Q: What does HSE06 on r2SCAN+rVV10 geometries give for Ti-substituted Pbca Hf0.5Zr0.5O2 (antipolar orthorhombic), Ti/(all cations) = 6.25% (Hf15Zr15Ti2O64 SQS supercell, one configuration, matched to the polar phase's (111) plane at -1% biaxial strain, own lowest-energy orientation) (remark: not checked against measurements)?
A: The highest occupied level relative to that of the polar Pca2_1 film, aligned at the anions is -0.12 eV and the conduction band minimum relative to that of the polar Pca21 film (aligned at the anions) is -0.13 eV.

Q: What does optB88-vdW//r2SCAN+rVV10 give for the reaction C-H* + RuO4 → C-(RuO4·H)* at a full inhibitor layer of butylphosphonic acid (bound by BuPO3H2 + OH* → PC4H10O3* + H2O; 0.7 per nm²) on SiOCH, modeled as methylated amorphous SiO2 with 2.8 Si-CH3 and 1.4 OH per nm² (1.45 nm² of surface per supercell) (remark: not checked against measurements; one patch of a glass that a learned potential made; the slab may have a lower form)?
A: The transition-state energy relative to the separated reactants is 0.79 eV, the activation barrier relative to the adsorbed state is 1.27 eV, the transition-state energy difference between the inhibited and uninhibited surfaces (inhibited − uninhibited, each at its best site) is 0.11 eV and the reaction energy to the adsorbed products, relative to the separated reactants is -0.81 eV.

Q: What does r2SCAN+rVV10 give for V single atom on pristine InSe monolayer, free-standing (at the transition state for crossing the sheet) (remark: the spin state depends on the k-mesh; the highest hop lies on one face, not in the crossing)?
A: The atomic moment of vanadium by Hirshfeld analysis is 3.73 μ_B and the net spin magnetization is 5 μ_B.

Q: What does LAK on r2SCAN geometries give for an O atom (bonded to 2 In and 2 Zn; 3.33 Å from the defect) at interstitial H (charge +1; as a hydroxyl; nearest metals In at 2.3 Å, In at 2.5 Å, In at 2.6 Å, Ga at 2.6 Å and In at 3.2 Å) in amorphous In-Ga-Zn oxide (In:Ga:Zn = 5:1:3) (remark: such values missed their lab check; a learned potential made the glass)?
A: The NQCC C_Q for ¹⁷O is -2.72 MHz.

Q: What does r2SCAN+rVV10 give for Ca-substituted polar orthorhombic HfO2 with Ca on 3.12% of cation sites and 1.56% of the O sites vacant to compensate it ((001) film, -2% biaxial strain, Hf31CaO63 SQS cell, single domain, axis 1 = long axis, axis 3 ∥ P (fluorite reference)) (remark: not checked against measurements)?
A: The substrate-clamped piezoelectric constant d33,f in the out-of-plane direction is -1.78 pm/V.

Task: estimate the DFT (r2SCAN) result for an O atom (bonded to 3 Ga; 3.16 Å from the defect) at interstitial H (charge +1; as a hydroxyl; nearest metals Ga at 2.4 Å, Ga at 2.5 Å, Ga at 2.8 Å, Ga at 3.3 Å and Ga at 3.3 Å) in amorphous Ga2O3 (remark: such values missed their lab check; a learned potential made the glass; includes a lasting rearrangement of the glass).
Answer: NQCC C_Q for ¹⁷O 4.91 MHz and η (EFG) 0.70

Task: estimate the HSE06 on r2SCAN geometries result for a Zn atom (neighbours O at 1.96, 2.01 and 2.10 Å; nearest metal Ga at 2.71 Å; 1.61 Å from the defect) at an O vacancy (charge +1; the missing O was bonded to 1 In, 1 Ga and 2 Zn; nearest metals Zn at 1.6 Å, Ga at 1.9 Å, Zn at 2.3 Å, In at 3.0 Å and Ga at 3.2 Å) in amorphous InGaZnO4 (remark: a learned potential made the glass; the structure isn't a minimum in HSE06; this form is never the stable one in HSE06).
Answer: atomic s spin population ρ_s in the PAW sphere 0.063 electrons, p-orbital spin population in the atom's PAW sphere 0.046 electrons and local d spin magnetization in the PAW sphere 0.008 electrons

Q: What does transition-state theory on RPBE//r2SCAN+rVV10 give for the reaction SnH3* + H* → SnH2* + H2(g) (elimination from an adsorbed fragment; the group's H leaves with the other site's H) at the two atoms of one dimer (Ge-SnH3 and Ge-H) on silicon (001)-2x1 passivated with hydrogen except at the sites involved (simulation box cross-sectional area: 2.36 nm2) (remark: not checked against measurements)?
A: The barrier-crossing rate constant at 400 °C expressed as log10(k/s⁻¹) is 3.1, the barrier-crossing rate constant at 600 °C expressed as log10(k/s⁻¹) is 5.6, the barrier-crossing rate constant at 800 °C expressed as log10(k/s⁻¹) is 7.2 and the barrier-crossing rate constant at 1000 °C expressed as log10(k/s⁻¹) is 8.3.